Computed values

Within r²SCANh, Ba4In6O13 (barium indium oxide) in Iba2 is found to have a calculated minimum vertical gap between the valence and conduction bands of 1.60 eV, a mass density of 6.67 g/cm³ and an E_compound − E_competing phases of 32 meV atom⁻¹.

ZrPtCd in P63/mmc was studied in r2SCAN, where its volume per atom equals 18.9 Å3/atom.

Cu2ZnSiTe2S2 in C2 was studied in HSE06, where its calculated minimum vertical gap between the valence and conduction bands equals 1.80 eV, its mass density equals 5.04 g/cm³ and its E_compound − E_competing phases equals 44 meV atom⁻¹.

Gd2HfN3 (gadolinium hafnium nitride) in C2/m was studied in r2SCAN, where its volume per atom equals 13.8 Å3/atom.